Simulation summary

DFT-r2SCAN predicts that a nearest-neighbor S_{N}–Ga_{Al} pair in wurtzite AlN (space group P63mc) (most stable configuration of each charge state) (remark: not checked against measurements) has a lowest principal elastic dipole moment at charge +1 and E_F = E_v (positive sign: defect expands the lattice) of 14.6 eV, an intermediate principal value of the elastic dipole tensor (positive = expansive) for charge state +1, Fermi level at the VBM of 15.3 eV and a P_1 in the +1 charge state for E_F = E_v (elastic dipole principal values ordered P_1 ≥ P_2 ≥ P_3, positive for dilatation of the crystal) of 23.9 eV.

DFT-PBEsol predicts that Mg/Ta co-substituted ZrO2 (monoclinic, P21/c) with cation fractions of 3.12% and 6.25%, respectively (zero stress, one Zr29Ta2MgO64 special quasirandom structure (SQS)) (remark: not checked against measurements) has an energy relative to the polar orthorhombic Pca2_1 phase of -51.3 meV per formula unit.

PBEsol on rescaled r²SCAN geometries gives one additional He atom incorporated in an amorphous TaN matrix (mean over cells, most stable site half filled in equilibrium with ideal He gas) (remark: not checked against measurements; a learned potential made the glass) a decimal logarithm of the gas-phase pressure in bar at 25 °C of 18.1, a decimal logarithm of the gas-phase pressure in bar at 100 °C of 15.6 and a decimal logarithm of the gas-phase pressure in bar at 400 °C of 11.3.

r²SCAN+rVV10//rev-vdW-DF2 predicts that the reaction MoCp(CO)2(NO)* → MoCp(CO)(NO)* + CO* on Mo(321) precovered with 10.8 NH per nm² (1.67 nm² cell) (remark: the same calculation in rev-vdW-DF2 missed its lab check on clean surfaces' barriers; the saddle has no imaginary mode on a rigid slab; an earlier saddle may be higher; it binds differently on the clean surface; the top lies below the separated reactants or products) has an E_TS(covered) − E_TS(clean), both relative to the gas phase of 4.10 eV.

DFT-HSE06 gives a nearest-neighbor N_{O}–N_{O} pair in monoclinic HfO2 (at O sites with 3 Hf neighbors (average 2.08 Å) and 3 Hf neighbors (average 2.08 Å), spin moment 1 μB in the +3 charge state and 2 μB in the +2 charge state, with the +3 charge state in a metastable structure) (remark: it has rearranged away from the named sites; the spin is unsure; the host also self-traps holes; such energies were too low in their lab check) a photon energy of vertical emission on hole capture at charge +2, if radiative of 0.60 eV and a vertical absorption energy for exciting a valence band electron to the defect at charge +3 of 3.28 eV.

ωB97X-D3(BJ) gives the gas-phase protolysis MoCp2Cl2 + N2H4 → Mo(NH2NH)Cp2Cl + HCl an entropy of the singlet transition state for step 1 of 2 relative to the separated reactants at 298 K and 1 bar of -180.5 J/(mol K) and a zero-point energy contribution to the transition-state enthalpy relative to the separated reactants (singlet pathway, step 1 of 2) of 6.2 kJ mol⁻¹.

DFT-HSE06 gives an O vacancy near the interface of SiO2 on the polar faces of 4H-SiC (model 3) (5.2 Å into the amorphous SiO2 from interface 2, the C face, (000-1), of 4H-SiC against SiO2, at a site bonded to 2 Si) (remark: one site in one model; a metastable level; this method missed its lab check) a defect level (+1/0) above E_V of 4H-SiC of 0.17 eV, a +1/0 transition level below the CBM of 4H-SiC of 2.96 eV, a (+1/0) charge transition level above the a-SiO2 VBM of 2.67 eV and a conduction band minimum of amorphous SiO2 minus the (+1/0) charge transition level of 4.81 eV.

transition-state theory on rev-vdW-DF2//r²SCAN+rVV10 gives the reaction O-H* + WCl6 → O-WCl5* + HCl (first ligand exchange) on hydroxylated α-Al2O3(0001), with 15.3 bridging OH per nm² (periodic cell with a 1.37 nm² cross section) (remark: r2SCAN+rVV10 missed its lab check on barriers; a higher saddle may lie on the way; the saddle covers only a later part of the step) a decimal logarithm of the barrier-crossing rate constant in s⁻¹ from the initial state at 100 °C of 10.3, a decimal logarithm of the barrier-crossing rate constant in s⁻¹ from the initial state at 200 °C of 10.9, a decimal logarithm of the barrier-crossing rate constant in s⁻¹ from the initial state at 300 °C of 11.2 and a decimal logarithm of the barrier-crossing rate constant in s⁻¹ from the initial state at 400 °C of 11.5.

DFT-r2SCAN predicts that an In atom (bonded to 6 O at 2.10 to 2.59 Å) in amorphous In-Ga-Zn-O (In:Ga:Zn = 2:3:1) (pristine, quenched model 3) (remark: such values missed their lab check, which had only other elements; a learned potential made the glass) has a ¹¹⁵In nuclear quadrupole coupling constant (C_Q) of -196 MHz and an electric field gradient asymmetry parameter of 0.15.

r²SCAN+rVV10 gives the ligand transfer F* + HCOOH → HCOO* + HF, which hands HCOO to a top Zr atom (originally bonded to 5 F and 3 O) on fluorinated m-ZrO2(-111), F areal density 18.0 × 10¹⁴ cm⁻² (lateral cell area of 1.33 nm²) (remark: the starting site has a lower form; the surface is metastable, as it has a lower form) an O-Zr separation at the saddle point (bond formed in the reaction) of 2.51 Å, a H-F separation at the saddle point (bond formed in the reaction) of 1.09 Å, an interatomic H-O distance in the activated complex (bond cleaved by the reaction) of 1.26 Å, an interatomic F-Zr distance in the activated complex (bond cleaved by the reaction) of 2.16 Å and a lower-bound estimate of the imaginary harmonic frequency at the transition state of 184 cm-1.

r²SCAN+rVV10 gives a surface N atom (bonded to H, N and Si; 2.6 Å below the adsorbate-free surface's top heavy atom) beside adsorbed atomic O on amorphous Si3N4 with 4.3 F and 4.3 NH per nm² (coverage 0.86 per nm²) (remark: one small patch, and a learned potential made the glass; the surface is metastable, as it has a lower form; a bond of the surface opens) a bonded N–H distance of 1.01 Å, a length of the N–N bond of 1.45 Å and a bonded N–Si distance of 1.70 Å.

ωB97M-V/C-PCM//B3LYP-D4 gives the aqueous cleavage of the Si-Ge bond of SiH2(GeH3)-GeH3 (a cluster model of SiGe) by HF2⁻ (1 further explicit water, etchant at 1 mol/L, associative path) (remark: this method missed its lab check; the change with temperature is unreliable; a lower path may exist; with so few waters the barrier may be far off; ωB97M-V's barriers for Ge and SiGe are far above those from measured etch rates) a log10(k_Eyring/s⁻¹) per bond at 80 °C with 1 mol/L etchant of -2.6.

r²SCAN+rVV10 predicts that the band of the antisymmetric B-H stretch of BH2 bonded to two Ge (one mode per cell) at the reacting site after the step B2H6(g) → BH3* + BH3(g) (at the two atoms of one dimer (bare Ge and bare Ge)) on Ge(001)-(2×1) surface terminated with hydrogen except at the reaction site (lateral cell size 2.6 nm²) (remark: the product may have lower forms) has a band position (harmonic approximation) of 2623 cm-1, an anharmonic wavenumber estimated from a Morse potential of 2520 cm-1 and a harmonic freq. (deuterated, H → D) of 1965 cm-1.

HSE06-D3(BJ)//r²SCAN+rVV10 predicts that the etch reaction LaF3(s) + 2 PEt3(g) → LaF3(PEt3)2(g) of bulk crystalline LaF3 (space group P-3c1) (remark: only r2SCAN+rVV10 has a lab check's verdict) has an overall reaction energy per atom removed of 2.54 eV.

transition-state theory on r²SCAN+rVV10 predicts that a single Au adatom at an A step (with a square microfacet) of Os(0001) (remark: this method missed its lab check on barriers; only a scale, as the barrier is under 3 kT) has a k_terrace per path for hopping (T = 400 °C) of 8.1e+10 s⁻¹.

DFT-PBEsol gives the band of the antisymmetric deformation of CH3 bonded to Si (4 modes per cell) at the reacting site after the step O-H* + SiMe3(OMe) → O-SiMe2(OMe)* + CH4 on a-SiO2 terminated by OH at an areal density of 4.1 nm⁻² (lateral cell size 1.5 nm²) (remark: not checked against measurements; one small patch, and a learned potential made the glass; the product may have lower forms; rough, from few k-points) a sum of the two in-plane components of the infrared intensity per cell of 12 km/mol.